* Zn5Zr4Ca in P4/mmm, no. 123: PET-OMat-S (machine-learned potential) volume per atom 19.6 Å³/atom
* Al2Ga5As3Sb4 in Imm2, no. 44, neutral gallium-on-antimony antisite defect (GaSb) (next to 2 Al and 2 Ga), 28-atom supercell, referenced to the pure elements: r2SCAN-L (remark: doubtful: it includes the strain energy of another functional's geometry) formation enthalpy 1.45 eV
* Ga2Ba3 in P4/mbm, no. 127: r²SCAN density of states within about 0.4 eV of the Fermi energy 1.123 states/eV per atom
* GaCa5Ge2 in I4/mcm, no. 140, silicon replacing gallium (SiGa), 1 out of 4: r²SCAN cell parameter a 7.741 Å, c-axis lattice parameter 14.89 Å, avg. dopant–NN distance (8 neighbors) 3.246 Å, volume change per atom -0.818 %
* BaSi2 in P6/mmm, no. 191, cesium replacing barium (CsBa), Cs doping level: 4.17%: HSE12 density of states within about 0.4 eV of the Fermi energy 0.401 states/eV per atom
* Al4Fe2Sc in I4/mmm, no. 139: HISS density of states within about 0.4 eV of the Fermi energy 0.330 states/eV per atom, spin polarization near EF -22.35 %, highest spin moment of any atom 2.833 μB
* Au3Pd2Ca2 in C2/m, no. 12, (001) slab, film 19.2 angstroms in thickness: GGA-PBEsol density of states within about 0.2 eV of the Fermi energy 0.342 states/eV per atom
* SrRh6Sn3As in P-6m2, neutral Sr interstitial, 33-atom cell, from the pure elements: r²SCAN (remark: doubtful) formation enthalpy 4.80 eV
* Ag2Zn2TeO6 in C2/m, (010) surface, 9.2 Å film: HSE06 average nearest-neighbor distance ⟨dNN⟩ 1.998 Å, vertical distance between the film's topmost and bottommost nuclei 7.525 Å, minimum interatomic distance 1.905 Å
* PdLaSi in P63/mmc, no. 194: r2SCAN+rVV10+SOC density of states within about 0.2 eV of the Fermi energy 0.810 states/eV per atom
* AlCu2Y3 in P4/mmm, no. 123: r2SCAN+D3(BJ)-ATM density of states within about 0.2 eV of the Fermi energy 0.565 states/eV per atom
* Sb3Te2 in R-3m, no. 166, (11-20) slab, film 10.5 angstroms in thickness: HSE06 workfunction 4.85 eV
* AlCa2O4 in I4/mmm, no. 139, cadmium replacing aluminum (CdAl), 1 out of 5: GAM (remark: doubtful: it includes the strain energy of another functional's geometry) substitutional energy 6.70 eV
* Ni6In2SnSb in P-6m2, (11-20) surface, 6.2 Å film: PET-OMat-S (machine-learned potential) γ_surf 1.07 J m⁻²
* CdHg4Te5 in Imm2: GGA-PBEsol polycrystalline shear modulus in the Voigt-Reuss-Hill approximation 14.15 GPa, Hill Young's modulus EH 38.16 GPa, Poisson's ratio νH in the Hill approximation 0.348, aggregate compressional wave velocity VP 2.848 km/s, transverse wave speed cT in a polycrystalline solid 1.375 km/s, Debye characteristic temperature from elastic data 141.4 K [experimental value: Hg0.8Cd0.2Te (alloy, F-43m): Young's modulus = 48.1 GPa (single crystal, (111) face, Bridgman-grown)]
* InKSbH in R3m, no. 160: GGA-PBEsol (remark: doubtful) hole effective mass (harmonic mean over directions) 0.197 m_0